Computed values

Formula & Functional & Remark & Result \\
\hline
substitutional Fe on the Mo site in freestanding 2H-MoS$_{2}$ monolayer & rev-vdW-DF2 & not checked against measurements & formation energy of the neutral defect, referenced to bcc Fe and bcc Mo 3.00 eV \\
substitutional N at the Se site in a freestanding 2H-WSe$_{2}$ monolayer under a tensile biaxial strain of 4% & DFT-HSE06 & a lower bound, as the guest's own compounds aren't counted; not checked against measurements & energy of formation when neutral, tungsten-rich, taking nitrogen from N$_{2}$ gas 1.09 eV; energy of formation when neutral, selenium-rich, taking nitrogen from N$_{2}$ gas 1.99 eV \\